Computed values

optB88-vdW run on tetragonal Pd6InSb (#139) finished: density of states within about 0.4 eV of the Fermi level = 0.520 states/eV per atom
r2SCAN run on tetragonal AgNi2VS4 (#111) finished: density of states within about 0.4 eV of the Fermi level = 0.464 states/eV per atom, spin polarisation near the Fermi level = -82.54 %, largest spin moment on one atom = 0.753 μB
PBEsol run on Pd8Au3 (C2/m), Li substituting for Au (next to 12 Pd), 1 in 9 finished: density of states within about 0.4 eV of the Fermi level = 1.343 states/eV per atom
PBEsol run on rhombohedral Hf3NbO (#166) finished: density of states within about 0.4 eV of the Fermi level = 0.701 states/eV per atom
HISS run on monoclinic Zr13V2Ni12Al3 (#6), far pair finished: density of states within about 0.4 eV of the Fermi level = 0.492 states/eV per atom, spin polarisation near the Fermi level = -5.01 %, net spin moment of the cell = 4.902 μB, largest spin moment on one atom = 2.823 μB
r2SCAN run on triclinic AgPd5Al (#1) finished: density of states within about 0.4 eV of the Fermi level = 0.617 states/eV per atom, energy of mixing from Ag6Al and Pd6Al in the R-3 structure = -33.08 meV/atom
optB88-vdW run on Zn3PbSe4 (Pm-3m) finished: density of states within about 0.4 eV of the Fermi level = 0.179 states/eV per atom
HISS run on rhombohedral BaMgPdZn (#160) finished: density of states within about 0.4 eV of the Fermi level = 0.461 states/eV per atom